Calculated properties

Co_Si in silicon (spin-polarized, total moment 2 μB at charge state -1 and 3 μB at charge state -2) was studied in HISS, where its generalised configuration coordinate offset ΔQ between the -1 and -2 charge states equals 1.21 amu^½ Å and its peak atomic displacement for the -1/-2 charge-state pair equals 0.06 Å.